Task: estimate the harmonic transition-state theory on r²SCAN+rVV10//rev-vdW-DF2 result for the reaction Rh(CH2CHCHCH2)(Cp)* → Rh(CH2CHCHCH2)* + (Cp)* on Rh(111) precovered with 5.7 NH per nm² (1.57 nm² cell) (remark: the same calculation in rev-vdW-DF2 missed its lab check on clean surfaces' barriers; the slab's lower magnetic state isn't used; may be too fast, as any rise to the separated fragments isn't counted).
Answer: log10(sr) at 300 °C, with sr the reactive sticking coefficient without blocking by the layer 0.0

Task: estimate the harmonic transition-state theory on r²SCAN+rVV10//rev-vdW-DF2 result for H transfer from adsorbed CH3CH2I to the surface, leaving adsorbed CH2CH2I, on Ir(111) already bearing 1.9 MeCp ligands per square nanometer (1.61 nm² cell) (remark: the same calculation in rev-vdW-DF2 missed its lab check on clean surfaces' barriers; any barrier to entering the layer is left out; further bonds break past the saddle).
Answer: log10(sr) at 300 °C, with sr the reactive sticking coefficient without blocking by the layer 0.0

Task: estimate the harmonic transition-state theory on optB88-vdW//rev-vdW-DF2 result for the reaction HI* → H* + I* on Ru(0001) precovered with 6.9 Cl per nm² (1.02 nm² cell) (remark: the same calculation in rev-vdW-DF2 missed its lab check on clean surfaces' barriers; any barrier to entering the layer is left out).
Answer: log10(sr) at 300 °C, with sr the reactive sticking coefficient without blocking by the layer -1.3